Computed values

eta-AuSn4 (space group Ccce), +0.75% biaxial strain in the (010) plane by r²SCAN → near-Fermi-level density of states (DOS, window half-width ≈ 0.2 eV) 0.411 states/eV per atom, E_strain 0.894 meV/atom, average in-plane normal stress (+ tensile, − compressive) 0.565 GPa
ordered Sn0.4Ge0.6 (space group Cm), +2.25% biaxial strain parallel to (001) by LDA → near-Fermi-level density of states (DOS, window half-width ≈ 0.2 eV) 0.079 states/eV per atom
LiPbTiH6 (space group F-43m) by WC → near-Fermi-level density of states (DOS, window half-width ≈ 0.2 eV) 0.412 states/eV per atom, spin polarization ratio near the Fermi energy 52.75 %, maximum atom-resolved spin moment 0.215 μ_B
ordered W0.25Mo0.75C (space group Pmm2), +0.8% biaxial strain parallel to (001) by rSCAN → near-Fermi-level density of states (DOS, window half-width ≈ 0.2 eV) 0.190 states/eV per atom
TiNbN2 (space group P4/mmm) by r²SCAN → near-Fermi-level density of states (DOS, window half-width ≈ 0.2 eV) 0.444 states/eV per atom, mean magnitude of the group velocity on the Fermi surface 8.129 10⁵ m/s
InLiO (space group P4/mmm), +0.5% biaxial strain in the (001) plane by PBE → near-Fermi-level density of states (DOS, window half-width ≈ 0.2 eV) 0.161 states/eV per atom, E_strain 0.300 meV/atom, average in-plane normal stress (+ tensile, − compressive) 0.667 GPa
NiCu4 (space group R-3m), +2.4% uniaxial strain along [0001], other dimensions held by WC → near-Fermi-level density of states (DOS, window half-width ≈ 0.2 eV) 0.478 states/eV per atom
NbMoSSe3 (space group P3m1) by r2SCAN+rVV10 → near-Fermi-level density of states (DOS, window half-width ≈ 0.2 eV) 0.443 states/eV per atom
ordered Si1.5Ge0.5C (space group Imm2) by PBEsol → near-Fermi-level density of states (DOS, window half-width ≈ 0.2 eV) 0.136 states/eV per atom
ordered W0.5Mo0.5N (space group P-3m1) by AM05 → near-Fermi-level density of states (DOS, window half-width ≈ 0.2 eV) 0.432 states/eV per atom, mean magnitude of the group velocity on the Fermi surface 7.447 10⁵ m/s
HfZr2TaSi4 (space group Pmmm) by PBE → near-Fermi-level density of states (DOS, window half-width ≈ 0.2 eV) 0.494 states/eV per atom
Sr2SnNbO6 (space group P4/mmm) by optB88-vdW → near-Fermi-level density of states (DOS, window half-width ≈ 0.2 eV) 0.265 states/eV per atom
Ni3Sn4 (space group C2/m), +1.6% biaxial strain parallel to (010) by revPBE → near-Fermi-level density of states (DOS, window half-width ≈ 0.2 eV) 0.396 states/eV per atom
CrMoB8 (space group C2/m), +3% (010) biaxial strain, out-of-plane dimension fixed by r2SCAN+rVV10 → near-Fermi-level density of states (DOS, window half-width ≈ 0.2 eV) 0.083 states/eV per atom
ZrTaNbN3 (space group Imm2), -0.5% uniaxial strain along [100] by rev-vdW-DF2 → near-Fermi-level density of states (DOS, window half-width ≈ 0.2 eV) 0.372 states/eV per atom
TaWTe4, 2D slab by PBE → near-Fermi-level density of states (DOS, window half-width ≈ 0.2 eV) 0.632 states/eV per atom
Pt2Co2GeSi3 (space group Pm) by r2SCAN+rVV10 → near-Fermi-level density of states (DOS, window half-width ≈ 0.2 eV) 0.199 states/eV per atom
platinum silicide (space group P2_13), in the unit cell of CoSi by AM05 → near-Fermi-level density of states (DOS, window half-width ≈ 0.2 eV) 0.250 states/eV per atom
Cd2Zn (space group P63/mmc), at 6 GPa by r²SCAN → near-Fermi-level density of states (DOS, window half-width ≈ 0.2 eV) 0.301 states/eV per atom
Fe2Pt3Ni3 (space group Pmm2), +2.4% (001) biaxial strain, out-of-plane dimension fixed by SCAN → near-Fermi-level density of states (DOS, window half-width ≈ 0.2 eV) 0.510 states/eV per atom, spin polarization ratio near the Fermi energy -44.52 %, maximum atom-resolved spin moment 3.422 μ_B
rock-salt InAs (space group Fm-3m) by LDA → near-Fermi-level density of states (DOS, window half-width ≈ 0.2 eV) 0.542 states/eV per atom, mean magnitude of the group velocity on the Fermi surface 8.890 10⁵ m/s
HfTiNb2N4 (space group P2/m), -1% strain applied along the [010] axis by PBEsol → near-Fermi-level density of states (DOS, window half-width ≈ 0.2 eV) 0.403 states/eV per atom, E_strain 1.324 meV/atom, applied uniaxial stress (σ > 0 for tension) -3.787 GPa
AlB2-type niobium diboride (space group P6/mmm) by PBEsol → near-Fermi-level density of states (DOS, window half-width ≈ 0.2 eV) 0.338 states/eV per atom, mean magnitude of the group velocity on the Fermi surface 8.260 10⁵ m/s, Voigt–Reuss–Hill shear modulus 223.8 GPa, E_Hill 538.8 GPa, elastic stiffness coefficient c11 629.3 GPa, elastic stiffness coefficient c12 117.2 GPa; vs observed: Young's modulus 630 GPa
Ta2W3CN4 (space group I4/mmm) by PBEsol → near-Fermi-level density of states (DOS, window half-width ≈ 0.2 eV) 0.254 states/eV per atom
ReRh (space group P4/mmm) by r²SCAN → near-Fermi-level density of states (DOS, window half-width ≈ 0.2 eV) 0.884 states/eV per atom, mean magnitude of the group velocity on the Fermi surface 5.217 10⁵ m/s
MgAlCH (space group P4/mmm), +1.5% uniaxial strain along [110], other dimensions held by PBE+D3 → near-Fermi-level density of states (DOS, window half-width ≈ 0.2 eV) 0.105 states/eV per atom, E_strain 1.230 meV/atom, applied uniaxial stress (σ > 0 for tension) 3.044 GPa
YGa2 (space group P6/mmm) by r²SCAN → near-Fermi-level density of states (DOS, window half-width ≈ 0.2 eV) 0.357 states/eV per atom, mean magnitude of the group velocity on the Fermi surface 6.938 10⁵ m/s
Li3MoI6 (space group Fm-3m), under 15 GPa pressure by RPBE → near-Fermi-level density of states (DOS, window half-width ≈ 0.2 eV) 0.536 states/eV per atom
Co2NiSi6 (space group I4/mmm), +0.8% biaxial strain parallel to (110) by vdW-DF2 → near-Fermi-level density of states (DOS, window half-width ≈ 0.2 eV) 0.308 states/eV per atom, E_strain 0.898 meV/atom, average in-plane normal stress (+ tensile, − compressive) 1.218 GPa
Hf2Zr3C5 (space group R-3m), -1.5% uniaxial strain along [1-100] by PBEsol → near-Fermi-level density of states (DOS, window half-width ≈ 0.2 eV) 0.148 states/eV per atom, E_strain 3.833 meV/atom, applied uniaxial stress (σ > 0 for tension) -6.421 GPa
Sn2TiTaO6 (space group Pmm2), +2% biaxial strain in the (001) plane by r²SCAN → near-Fermi-level density of states (DOS, window half-width ≈ 0.2 eV) 0.343 states/eV per atom, E_strain 6.248 meV/atom, average in-plane normal stress (+ tensile, − compressive) 4.034 GPa
Sr2BiNbO6 (space group P4/mmm) by PBEsol → near-Fermi-level density of states (DOS, window half-width ≈ 0.2 eV) 0.135 states/eV per atom